r2SCAN+rVV10//rev-vdW-DF2 predicts that H loss from SiHI2* to give SiI2* and H* on Si-terminated C49-TiSi2(021) (a axis shortest, b axis longest) (remark: not checked against measurements; the surface itself rearranges; an adsorbate has partly split) has a reaction energy at infinite separation of the adsorbed species of -0.17 eV.

optB88-vdW//rev-vdW-DF2 predicts that the reaction cyclo[C(CH(CH3)2)CH2CH2C(CH3)CHCH]* → cyclo[C(CH(CH3)2)CHCH2C(CH3)CHCH]* + H* on Ru(10-15) (remark: not checked against measurements) has a reaction energy at infinite separation of the adsorbed species of -0.44 eV.

HSE06-D3(BJ)//r2SCAN+rVV10 gives the reaction O-H* + Mo(NMe2)4 → O-Mo(NMe2)3* + HNMe2 (first ligand exchange) on α-cristobalite SiO2(101) with 4.9 single silanols per nm² (1.63 nm² cell) (remark: not checked against measurements; a structure isn't fully relaxed) an energy of the separated products relative to the separated reactants of -0.67 eV.

rev-vdW-DF2 predicts that the reaction MoI* → Mo* + I* on Mo(110) precovered with 14.3 Si per nm² (1.12 nm² cell) (remark: this method puts whole depositions too far uphill; the surface itself rearranges; an adsorbed state may be short-lived) has a reaction energy at infinite separation of the adsorbed species of 0.30 eV.